Task: estimate the RPBE//rev-vdW-DF2 result for the reaction N2H4* → NH2NH* + H* on Ru(0001) precovered with 2.5 acac per nm² (1.59 nm² cell, acac: acetylacetonate) (remark: not checked against measurements).
Answer: reaction energy E_rxn, non-interacting separate adsorbates -0.57 eV

Q: What does r²SCAN on r²SCAN+rVV10 geometries give for one NO molecule in amorphous SiOCN with 11% H (modelled as Si40O40N18C10H14) (at one cell's bottleneck, in a ring of 9 Si, 2 C, 4 N and 3 O atoms, centred 1.96 Å from the nearest atom of the undisturbed glass, closest contact N to H 2.33 Å) (remark: not checked against measurements; the glass is a bond-switching model; the search can miss sites where the gas takes an electron or reacts)?
A: The permeation barrier (highest point on the lowest-barrier path through the glass, relative to the free gas) is 1.01 eV and the migration energy Em (deepest site to the peak of the lowest-barrier path across the glass) is 1.18 eV.

Q: What does optB88-vdW//rev-vdW-DF2 give for the surface reaction SiF2_ads → SiF_ads + F_ads on NiSi(010) terminated by both Ni and Si atoms (axis convention b < a < c) (remark: the same calculation in rev-vdW-DF2 missed its lab check)?
A: The activation energy from the adsorbed reactant is 0.24 eV and the ETS − E(gas-phase reactant) is -1.91 eV.

Q: What does PBE0-D3(BJ) give for gaseous ScEtCl2?
A: The distance from the central Sc to the ligand C atom is 2.119 Å, the distance from the central Sc to the ligand Cl atom is 2.303 Å, the intrinsic atomic orbital (IAO) charge of the central Sc atom is 1.30 e and the q_Bader(Sc), central atom is 1.92 e.

Task: estimate the HSE06 on r²SCAN geometries result for an O atom (bonded to 1 In and 2 Ga; 2.55 Å from the defect) at an O vacancy holding two H (charge 0; as two H on metals; the missing O was bonded to 3 In and 1 Zn; nearest metals Zn at 1.9 Å, In at 2.2 Å, In at 2.2 Å, In at 2.3 Å and Ga at 3.1 Å) in amorphous InGaZnO4 (cooled at 3 K/ps) (remark: such values missed their lab check; a learned potential made the glass).
Answer: ¹⁷O quadrupolar coupling constant C_Q 5.74 MHz

Q: What does r²SCAN+rVV10 give for the reaction C4H7O* → C3H7* + CO* at a full inhibitor layer of butanoic acid (bound by nPrCOOH → C4H7O* + O* + ½ H2; 4.0 per nm²) on clean W(110) (1.48 nm² cell) (remark: this method missed its lab check on layers' densities and losses; the products may lie far above their lowest places)?
A: The ΔE_rxn to the adsorbed products is 1.71 eV.

Q: What does r²SCAN-D4//ωB97X-D3(BJ) give for the gas-phase dissociative ionization e⁻ + PdMe2 → PdMe + CH3⁺ + 2 e⁻ (remark: not checked against measurements)?
A: The minimum energy thermochemically required for the reaction at 0 K is 12.36 eV.

Q: What does HSE06 on r²SCAN geometries give for an O atom (bonded to 2 In and 2 Zn; 3.01 Å from the defect) at an O vacancy (charge +2; the missing O was bonded to 4 Zn; nearest metals Zn at 1.9 Å, Zn at 2.3 Å, Zn at 2.3 Å, Zn at 2.6 Å and Zn at 3.1 Å) in In-Zn-O in the amorphous phase (In:Zn at. ratio 1:5) (remark: such values missed their lab check; a learned potential made the glass)?
A: The ¹⁷O quadrupolar coupling constant C_Q is 2.36 MHz.

Q: What does r²SCAN with spin–orbit coupling + Boltzmann transport with a constant relaxation time give for delta-Pd2Al3 (space group P-3m1) (r2SCAN structure) (remark: the same calculation in r2SCAN missed its lab check on Hall coefficients for a constant mean free path)?
A: The 295 K ordinary Hall coeff. (low field, B along a, − for electrons, + for holes) is 2.83 ×10⁻¹⁰ m³/C, the low-field ordinary RH (295 K, H ∥ c) is 3.99 ×10⁻¹⁰ m³/C and the directionally averaged low-field Hall coefficient R0 at T = 295 K is 3.22 ×10⁻¹⁰ m³/C.

Task: estimate the r2SCAN result for an O atom (bonded to 3 In; 1.53 Å from the defect) at interstitial H (charge +1; as a hydroxyl; nearest metals Zn at 2.4 Å, Ga at 2.5 Å, In at 2.6 Å, In at 2.7 Å and In at 2.7 Å) in amorphous multicomponent oxide with In, Ga and Zn cations in a mole ratio of 2:1:1 (remark: not checked against measurements; a learned potential made the glass; without the cell's charged background, about 0.2 eV higher per unit of positive charge; with the core hole its sign may differ).
Answer: initial-state contribution to the O 1s binding energy shift from the average over O atoms in the defect-free film -0.04 eV and initial-state O 1s core-level binding energy shift relative to the same atom in the defect-free structure 0.54 eV

Task: estimate the r²SCAN+rVV10 result for one He atom on free-standing graphene with a ten-atom hole (two fused rings) whose 8 rim atoms each carry one H (at the transition state for passing through).
Answer: wavenumber of the guest's highest vibration in the harmonic approximation (sheet immobilised) 261 1/cm, frozen-sheet ν̃_harm of the 2nd highest guest mode 107 1/cm and imaginary frequency along the path in the rigid-sheet approximation 108 1/cm

Q: What does PBEsol give for a single O adatom on a WSe2 monolayer (remark: the same calculation in r2SCAN+rVV10 missed its lab check on barriers; the saddle lies beneath the surface)?
A: The lowest hopping diffusion barrier is 2.153 eV.

Task: estimate the RPBE-D3//r²SCAN+rVV10 result for Cl2 precursor or reactant on an unpassivated monoclinic ZrO2(-111) surface (coverage 0.75 per nm², intact) (remark: not checked against measurements; at best metastable, as a reacted form is lower in r2SCAN+rVV10).
Answer: adsorption energy, negative when adsorption is favourable -0.54 eV

Q: What does rev-vdW-DF2 give for monolayer WS2 on bilayer MoS2 with the bottom-to-top stacking sequence AbA BaB AcA (sites lettered from the bottom, anions in capitals, strained to a common lattice) (remark: not checked against measurements)?
A: The valence band edge Ev relative to the vacuum above the top surface is -5.576 eV and the E_CBM − E_vac (top side) is -4.524 eV.

Task: estimate the RPBE//r²SCAN+rVV10 result for the reaction O-H* + O-Si(nPr)Cl2* → (O)2Si(nPr)Cl* + HCl (later ligand exchange; following O-H* + Si(nPr)Cl3 → O-Si(nPr)Cl2* + HCl; the grafted Si is bonded to one O of the surface) on amorphous SiO2 with 4.1 OH/nm² (1.45 nm² cell) (remark: r2SCAN+rVV10 missed its lab check on barriers; a higher saddle may lie on the way; one patch of a glass that a learned potential made).
Answer: barrier height 1.40 eV and reverse reaction barrier relative to the adsorbed product state 1.28 eV

Task: estimate the HSE06 on r²SCAN geometries result for a Ga atom (neighbours O at 1.85, 1.87 and 1.87 Å; nearest metal Ga at 2.66 Å; 1.19 Å from the defect) with the most spin in its sphere at an O vacancy holding one H (charge 0; as H on metal; the missing O was bonded to 3 Ga; nearest metals Ga at 1.2 Å, Ga at 1.8 Å, Ga at 2.5 Å, Ga at 3.1 Å and Ga at 3.2 Å) in amorphous Ga2O3 (remark: not checked against measurements; a learned potential made the glass; this method's Ga and In couplings were 30 to 70% too small in two measured radicals; the isotropic part lacks core polarization; this form is never the stable one in HSE06).
Answer: ⁶⁹Ga isotropic HFC constant 2330 MHz, principal ⁶⁹Ga hyperfine coupling constant of smallest magnitude 2245 MHz, gallium-69 principal hyperfine parameter A of intermediate magnitude 2247 MHz and largest-magnitude ⁶⁹Ga A-tensor principal component 2497 MHz

Task: estimate the r²SCAN-D4//ωB97X-D3(BJ) result for gaseous B2H6 (name: diborane) (remark: not checked against measurements; the ion is at best metastable).
Answer: adiabatic electron affinity including structural rearrangement of the anion 0.04 eV and vertical detachment energy of the rearranged anion 3.13 eV

Q: What does transition-state theory on ωB97M-V//PBE0-D3(BJ) give for the gas-phase reaction In(NEtMe)3 + H2O → In(NEtMe)2(OH) + HNEtMe (remark: not checked against measurements; the saddle lies below the separated products; the reactants first form a complex; the barrier from the reactants' complex may be much higher)?
A: The log10(k_obs/s⁻¹) under pseudo-first-order conditions, 100 Pa co-reactant, 300 °C is 6.1 and the log10(k_obs/s⁻¹) under pseudo-first-order conditions, 100 Pa co-reactant, 400 °C is 5.5.

Task: estimate the HSE06 result for oxygen vacancy with 2 incorporated hydrogen atoms near the interface of amorphous SiO2 on amorphous InGaZnO4 (0.8 Å into the amorphous InGaZnO4 from interface 1) (remark: one site in one model; a lower structure may be missing; the passivant doesn't stay bonded at the defect; binding against interstitial H probably comes from the glass's unlike sites, not an attraction; includes a wider rearrangement of the stack; an unsure charge correction; its depth differs with its charge; not checked against measurements).
Answer: BE (positive if bound) vs. 2 separate interstitial H 4.1 Å into a-SiO2, EF at the a-InGaZnO4 gap centre 2.06 eV

Task: estimate the scalar-relativistic r²SCAN result for the K–Cu pair (neutral atoms, isolated) (lowest electronic state found).
Answer: E_HOMO at R = 1.1 Å -3.69 eV, E_HOMO at R = 1.2 Å -3.59 eV, E_HOMO at R = 1.3 Å -3.53 eV, E_HOMO at R = 1.4 Å -3.51 eV, E_HOMO at R = 1.5 Å -3.51 eV and E_HOMO at R = 1.6 Å -3.53 eV

Task: estimate the harmonic transition-state theory on optB88-vdW//rev-vdW-DF2 result for the reaction W((CH3)3CN)2* → W(CH3C(CH2)(CH3)N)((CH3)3CN)* + H* on Si-terminated tetragonal WSi2(112) (remark: the same calculation in rev-vdW-DF2 missed its lab check on barriers).
Answer: base-10 logarithm of the forward reaction rate constant in s⁻¹ at 200 °C -3.9, base-10 logarithm of the forward reaction rate constant in s⁻¹ at 300 °C -1.0, base-10 logarithm of the forward reaction rate constant in s⁻¹ at 400 °C 1.0 and base-10 logarithm of the per-site reverse rate constant in s⁻¹ at 300 °C and unit coverages -7.1

Q: What does HSE06 on r²SCAN geometries give for an O atom (bonded to 1 In and 2 Ga; 2.84 Å from the defect) at an O vacancy holding two H (charge 0; as two H on metals; the missing O was bonded to 4 Ga; nearest metals Ga at 1.6 Å, Ga at 2.1 Å, Ga at 2.3 Å, Ga at 2.3 Å and Ga at 3.2 Å) in In-Ga-O in the amorphous phase (In:Ga at. ratio 1:2) (remark: such values missed their lab check; a learned potential made the glass)?
A: The ¹⁷O quadrupolar coupling constant C_Q is 5.69 MHz.

Q: What does rev-vdW-DF2 give for substitutional Co at a site 2.4 Å below the Al(111) surface (remark: this method missed its lab check on pure metals; a lower magnetic state may have been missed)?
A: The formation energy of substitutional Co with respect to elemental solid Al and ferromagnetic bulk Co is -0.39 eV.

Task: estimate the rev-vdW-DF2 result for Al(CH2CHCH2)I* dissociation into AlI* and CH2CHCH2* on the Al/Rh-terminated RhAl(110) surface (remark: this method puts whole depositions too far uphill).
Answer: reaction energy E_rxn, non-interacting separate adsorbates -0.27 eV